Crystal	Symmetry	Case	Method	Result
ordered Hf0.5Zr0.5O2	Pc	Si_Hf–Ta_Hf center, polar orthorhombic polymorph, Hf/Zr ordered in alternate (001) layers, net charge +1, local symmetry C1	DFT (r2SCAN)	average distance between the defect Si atom and 4 neighboring O atoms 1.670 Å; net integrated spin magnetization 0 Bohr magnetons
monoclinic ZrO2	P21/c	Al on Zr's site next to Si on Zr's site, charge -1, C1 symmetry	DFT (r2SCAN)	⟨d(Si–O)⟩ (defect Si, 4 neighbors, 72-site cell, 1 k-point) 1.656 Å; ⟨d(Al–O)⟩ (defect Al, 2 neighbors, 72-site cell, 1 k-point) 1.889 Å; net integrated spin magnetization 0 Bohr magnetons
theta-aluminum oxide	-	Ga_Al–Si_Al center, defect charge +1, C1 point symmetry	HSE06 at r²SCAN's lattice	average distance between the defect Si atom and 4 neighboring O atoms 1.644 Å